DFT results

S at the Σ7 symmetric tilt GB with (321) boundary plane and [-111] rotation axis in fcc Cu, solute replacing Cu at 0.7 Å from the GB plane, coverage of 1 atom per 0.96 nm² by DFT-r2SCAN (remark: this method missed its lab check) → segregation energy relative to a substitutional site in bulk Cu (negative = favorable segregation) -0.85 eV